Calculated properties

La2NiS4 (space group I4/mmm, tetragonal)
functional: HSE03
net magnetization: 0.10 μB/atom

CsCl-type CoFe(110) slab, 16.1 Å thick layer
functional: optB88-vdW
net magnetization: 2.23 μB/atom

VSe (space group P63/mmc), (11-20) surface, 3.6 Å film
functional: PW91
remark: not the ground state
net magnetization: 1.06 μB/atom

Fe4Co(100) slab (space group C2/m, monoclinic), 17.1 Å thick layer
functional: DFT-PBEsol
net magnetization: 2.36 μB/atom

bcc Fe (space group Im-3m), (110) surface, 7.9 Å film
functional: DFT-PBEsol
net magnetization: 2.32 μB/atom

V2MnCo (space group P4/mmm, tetragonal)
functional: vdW-DF-cx
net magnetization: 0.39 μB/atom

MnZnS2(11-20) slab (space group P3m1, trigonal), 3.8 Å thick layer
functional: DFT-r2SCAN
remark: not the ground state
net magnetization: 1.25 μB/atom

TiNbO4(100) slab (space group I-4m2, tetragonal), 5.9 Å thick layer
functional: r²SCAN+rVV10
net magnetization: 0.04 μB/atom

CrFeTe2(11-20) slab (space group P-3m1, trigonal), 6.0 Å thick layer
functional: RPBE
net magnetization: 1.26 μB/atom

FeCoNi(11-20) slab (space group P3m1, trigonal), 4.9 Å thick layer
functional: DFT-PBEsol
net magnetization: 1.72 μB/atom

Heusler Co2MnGa(110) slab (space group Fm-3m, cubic), 4.0 Å thick layer
functional: DFT-PBEsol
net magnetization: 1.27 μB/atom

TiVO4 (space group P-421m, tetragonal)
functional: PW91
net magnetization: 0.17 μB/atom

cobalt aluminide (CoAl) (space group R-3m, rhombohedral)
functional: DFT-PBE
net magnetization: 0.34 μB/atom

RuFe2Ni(110) slab (space group P4/mmm, tetragonal), 8.4 Å thick layer
functional: AM05
net magnetization: 1.63 μB/atom

C1b NiMnSb(110) slab, 10.3 Å thick layer
functional: DFT (LDA)
net magnetization: 1.33 μB/atom

MnAu2 (space group I4/mmm), (110) surface, 7.1 Å film
functional: DFT-PBEsol
net magnetization: 1.40 μB/atom

MnAlGe, (100) film, about 8 Å thick, with Hf for the outermost Mn
functional: DFT-PBEsol
net magnetization: 0.37 μB/atom

CoC2N2S2 (space group C2/m)
functional: DFT (LDA)
net magnetization: 0.14 μB/atom

CdCl2-type cobalt chloride, 2D sheet, 1 monolayer
functional: LDA (VWN)
net magnetization: 1.00 μB/atom

NiFe(100) slab (space group C2/m, monoclinic), 4.1 Å thick layer
functional: DFT (LDA)
net magnetization: 1.78 μB/atom

manganese titanate (MnTiO3) (space group R3c, rhombohedral)
functional: DFT-HSE06
remark: not the ground state
net magnetization: 1.00 μB/atom

Ni2Cl3Br (space group C2/m)
functional: DFT (LDA)
net magnetization: 0.67 μB/atom

TiRuO4(010) slab (space group Cmmm, orthorhombic), 9.9 Å thick layer
functional: DFT-PBEsol
net magnetization: 0.18 μB/atom

hexagonal perovskite rubidium nickel chloride
functional: DFT-r2SCAN
net magnetization: 0.40 μB/atom